First-principles data

PBEsol predicts that SrZrPbO5 (P-1) (on the lattice of CaZrPbO5) has a calculated direct gap E_g,dir of 1.434 eV. rVV10 predicts that V2MoTe6 (#12) has a V/N of 26.2 Å^3/atom.